| Crystal | Space group | Case | Method | Remark | Result |
|---|---|---|---|---|---|
| PbCdSn2Te4 | C2/m | (010) surface, 11.1 Å film | rev-vdW-DF2 | doubtful: it includes the strain energy of another functional's geometry | surface energy γ 0.41 J m⁻² |
| NbZn₂Ga intermetallic | P4/mmm | neutral Nb vacancy, supercell of 32 atoms | BEEF-vdW | - | near-Fermi-level density of states (DOS, window half-width ≈ 0.4 eV) 0.238 states/eV per atom |
| CaMg₂Zn₉ intermetallic | C2/m | (100) surface plane, 12.7 Å thick | BEEF-vdW | - | vacuum work function 4.37 eV |
| scandium indium bismuth oxide ScIn₃Bi₂O₄ | Amm2 | - | HSE | - | calculated bandgap 0.00 eV |
| Ti₂CoCu intermetallic | Fm3̄m | - | SG4 | - | near-Fermi-level density of states (DOS, window half-width ≈ 0.4 eV) 1.189 states/eV per atom |
| scandium indium zinc nitride Sc₃InZn₂N₂ | Amm2 | - | PET-MAD-S 1.6 (machine-learned potential) | - | max. Γ phonon freq. (computed cell) 539.0 cm^-1 |
| Au₆Cu₅ intermetallic | Immm | Ag replacing Au (next to 5 Au and 6 Cu), 1 in every 18 substituted | DFT-LDA | doubtful: the cells may differ in a second way, such as a distortion that only some of them made, so their differences needn't come from the stated change | near-Fermi-level density of states (DOS, window half-width ≈ 0.4 eV) 0.289 states/eV per atom |
| hafnium titanium arsenide Hf₃TiAs₄ | P3m1 | Zr replacing Ti, 1 in every 4 substituted | r²SCAN | - | a-axis length 3.771 angstrom; c-axis length 12.59 angstrom; ⟨dNN⟩ (dopant site, 6-fold coordination) 2.692 angstrom; relative change in mean atomic volume 1.101 % |
| lanthanum tantalum silicide LaTaSi₃ | P6₃/mmc | - | r²SCAN | - | formation energy -0.64 eV/atom |
| V₄CrFe₃ intermetallic | P4/mmm | neutral Cr vacancy, 32-atom supercell, referenced to the pure elements | r²SCAN | doubtful | defect formation energy 3.00 eV |
| Pd₁₃Ni₂ intermetallic | P1̄ | - | MEAM (force field) | without LO-TO splitting | maximum zone-center phonon frequency (no LO-TO splitting) 203 cm^-1 |
| magnesium cadmium zinc oxide MgCd₂ZnO₄ | P2/m | - | DD-RSH-CAM | - | calculated largest spacing between adjacent energy levels near the Fermi level 2.969 eV; calculated electronic gap between occupied and empty levels 2.969 eV |